Simulation summary

Compound	Symmetry	Method	Average volume per atom [Å³/atom]
Ra2BaIrO6	R-3	r²SCAN	17.4
triclinic Ca2Bi2(PO4)3Cl	P1, #1	r²SCAN+rVV10	14.2
cubic Cm2AgAl	Fm-3m, #225	r²SCAN	24.8
tetragonal NiAuB	P4/nmm, #129	r²SCAN	11.3
rhombohedral AgBiTeSe	R3m, #160	r²SCAN+rVV10	26.6
Rb2SiF6	Fm-3m	r²SCAN+rVV10	15.9
Ga3AlO3	P-3	r²SCAN	13.2
monoclinic In2SiSe5	Pc, #7	r²SCAN+rVV10	27.8
rhombohedral InGeTe	R-3m, #166	optB86b-vdW	31.5
CoPtGa2O6	R3	r²SCAN+U	10.2
tetragonal Ag4TeO5	I4/m, #87	r²SCAN	13.8
orthorhombic LuV2Fe10	Immm, #71	r²SCAN	13.2
GeTa2O7	Pnna	r²SCAN+rVV10	10.9
monoclinic ZnScInSe4	C2/c, #15	r²SCAN+rVV10	25.8
AlHfBO5	P212121	r²SCAN	10.1
IrAg	R-3m	r²SCAN	15.5